Simulation summary

double perovskite NaLa2TaO6 / GGA-PBEsol / heat of formation: -3.13 eV per atom
cubic Ni2Si (#225) / r2SCAN meta-GGA / heat of formation: -0.38 eV per atom [observed: Ni2Si (δ, orthorhombic, Pnma): formation enthalpy -33.6 kcal/mol]